Simulation summary

## WBe12 (space group I4/mmm), r2SCAN structure
r²SCAN+SOC + Boltzmann transport with a constant mean free path results
remark: not checked against measurements
transverse orbital magnetoresistance Δρ/ρ (averaged over three axes, with field times mean free path at 100 T nm): 2.5 %
transverse orbital magnetoresistance Δρ/ρ (averaged over three axes, with field times mean free path at 1000 T nm): 72 %
longitudinal orbital magnetoresistance Δρ/ρ (averaged over three axes, with field times mean free path at 100 T nm): 0.88 %
longitudinal orbital magnetoresistance Δρ/ρ (averaged over three axes, with field times mean free path at 1000 T nm): 16 %

## bare monoclinic HfO2(001), ordered monolayer of the carboxylic acid C12H24O2 (R-COOH → RCOO* + H*, R = undecyl, H* on a surface anion), 2.53 molecules per nm², 2 per cell
BEEF-vdW on rev-vdW-DF2 geometries results
remark: not checked against measurements; includes a rearrangement of the surface
reaction energy per molecule (from the uncoated surface and the gas, negative if favourable): -2.70 eV

## adsorbate-free (111) surface of CoSi2 with Si/Co/Si as its top three atomic layers, C atom (in C8H21N2Si; bonded to N and 3 C; C-N 1.48 Å, C-C 1.52 to 1.53 Å) of reacted SiH2(NHtBu)2 (split into C8H21N2Si (on Co and Si) and H (on Co and Si)), surface concentration Γ = 0.91 nm⁻²
r²SCAN ΔSCF on r²SCAN+rVV10 geometries results
remark: not checked against measurements; other products may be lower; the hole is probably overscreened in this small cell; a charge-transfer final state, so the main line may lie higher
core-level C 1s binding-energy shift (relative to C bonded to N and 3 C in gaseous SiH2(NHtBu)2, after adding the adsorbate-free surface's work function): 0.02 eV
final-state (screening) part of the C 1s shift (relative to C bonded to N and 3 C in gaseous SiH2(NHtBu)2, after adding the adsorbate-free surface's work function): -1.39 eV

## Al (space group Fm-3m), cleavage through a sheet of Pb on Al sites in the (111) plane, 3.63 Pb per nm² or 1 per 4 primitive cells of the plane, neutral cell, cut between atomic planes 2.30 Å apart, with Pb on the relaxed surface after cleaving
r²SCAN results
Bader charge of Pb: -0.12 e
shortest Pb-Al distance: 3.121 Å
height of Pb above the outermost host atom: 1.34 Å

## dimerized Si(100)-(2×1) slab with one Si–NH2 and one Si–H bond per dimer (all Si–NH2 on the same side of the row), band of the antisymmetric N-H stretch of NH2 bonded to Si (the higher in wavenumber of 2 such; one mode per cell) at the reacting site after the step N-H* + MoO2Cl2 → N-MoO2Cl* + HCl, supercell cross-section 1.2 nm²
PBEsol results
remark: not checked against measurements; the product may have lower forms; rough, from few k-points
infrared intensity (per cell, summed over both in-plane directions): 44 km/mol

## amorphous gallium zinc oxide (1:5 Ga:Zn) with one O replaced by N, averaged over sites, Fermi level at EC, chemical potentials from ½N2 and ½O2
HISS results
remark: a learned potential made the glass; not checked against measurements, and a related check on crystals missed
formation energy (charge +1): 6.48 eV
formation energy (charge -1): 3.49 eV

## amorphous In2O3 (a-In2O3), O atom (bonded to 4 In; 3.91 Å from the defect) at an O vacancy (charge 0; the missing O was bonded to 3 In; nearest metals In at 1.8 Å, In at 1.8 Å, In at 2.5 Å, In at 3.4 Å and In at 3.7 Å)
LAK on r²SCAN geometries results
remark: such values missed their lab check; a learned potential made the glass
quadrupole coupling C_Q of ¹⁷O: -1.72 MHz

## stack of monoclinic HfO2(010) between TiN(001) electrodes with 3.7 more O per nm²
LAK results
remark: one small model of the interface
number of Bader electrons gained by the electrode per interface area: -4.47 per nm²

## gas-phase reaction AuCl(NCMe) → AuCl + MeCN, NCMe: acetonitrile
CCSD(T)//PBE0-D3(BJ) results
bond dissociation enthalpy at 298 K: 176.9 kJ/mol

## aqueous conversion of [HfCl3(H2O)5]⁺ (dodecahedral, singlet) to [HfCl3(H2O)3]⁺ (octahedral, singlet), mass-balanced with liquid-phase water
PBE0-D3(BJ)/SMD//B3LYP-D4 with no outer waters results
remark: not checked against measurements
standard Gibbs energy change at 25 °C: -20.7 kJ/mol

## splitting of chemisorbed CH2NH into adsorbed CH2N and a hydrogen adatom on Si-terminated Mo5Si3(110)
optB88-vdW//rev-vdW-DF2 results
remark: the same calculation in rev-vdW-DF2 missed its lab check
activation barrier from the adsorbed reactant: 1.55 eV
energy of the transition state relative to the gas-phase reactant: -0.68 eV

## e + CoCl2(AsH3) → AsH3 + CoCl2+ + 2e (dissociative ionization, gas phase)
PBE0-D3(BJ)//ωB97X-D3(BJ) results
remark: not checked against measurements
thermochemical threshold energy at 0 K: 10.99 eV

## substrate-free Hf0.5Zr0.5O2 film with a thickness of 12 cation layers, cut parallel to the (110) plane of the polar Pca21 crystal, polar axis along c, alternating Hf and Zr planes, clean surfaces
r²SCAN+rVV10 results
remark: not checked against measurements
mean bond length in cation layer 1 (counted from the surface, mean of both faces): 2.069 Å
mean bond length in cation layer 2 (counted from the surface, mean of both faces): 2.132 Å
mean bond length in cation layer 3 (counted from the surface, mean of both faces): 2.135 Å
mean bond length in cation layer 4 (counted from the surface, mean of both faces): 2.140 Å
mean bond length in cation layer 5 (counted from the surface, mean of both faces): 2.139 Å
mean bond length in cation layer 6 (counted from the surface, mean of both faces): 2.139 Å

## interstitially incorporated Ir in amorphous HfO2, charge state +2, EF at midgap, averaged over the lowest-energy site of each cell
r²SCAN+rVV10 on r²SCAN geometries results
remark: not checked against measurements; a learned potential made the glass; the glass settled further in some cells
solution energy (against bulk Ir): 3.38 eV
solution energy (against a free Ir atom): -4.19 eV

## a-Al2O3 slab with 7.2 surface OH per nm², reaction O-[C4H12NSi]* + MoOF4 → O-MoOF3* + [C4H12NSi]F at a full inhibitor layer of bis(dimethylamino)dimethylsilane (bound by SiMe2(NMe2)2 + H* → SiC4H12N* + C2H7N; 1.8 per nm²), cell footprint 1.11 nm², gas pressure set to 10 Pa
transition-state theory on optB88-vdW//r²SCAN+rVV10 results
remark: not checked against measurements; from a constrained structure, not a true saddle; one patch of a glass that a learned potential made; other bonds change too; the slab has a lower form; with estimated vibrations
log10 of the rate constant of the reaction from the adsorbed state in s⁻¹ (400 °C): 1.3

## t-Hf0.5Zr0.5O2:Ba (P42/nmc) with 6.25% Ba on the cation sublattice and 3.12% charge-compensating V_O on the O sublattice, on a (001) polar-phase template at -2% epitaxial strain, in its own energetically favored orientation, one Hf15Zr15Ba2O62 quasirandom configuration
PBEsol results
remark: the same calculation in r2SCAN+rVV10 missed its lab check; the tetragonal cell is distorted, and is tetragonal only on average
mean static permittivity (at fixed strain): 27.9
static permittivity normal to the film (at fixed strain, with its fourfold axis along the film's normal): 24.9
lowest principal static permittivity (at fixed strain): 24.1
middle principal static permittivity (at fixed strain): 28.7
highest principal static permittivity (at fixed strain): 31.1